According to r2SCAN, Cs<sub>3</sub>Hf<sub>2</sub>F<sub>11</sub> (I4/mmm, #139) has a volumetric mass density of 4.52 g/cm3, a formation energy ΔE<sub>cp</sub> relative to the most competing phases of 35 meV/atom and a cohesive energy of the solid of 5.28 eV per atom.